At the r²SCAN level, triclinic CuZnW2O8 [P1] shows a formation energy per atom of -1.96 eV atom⁻¹.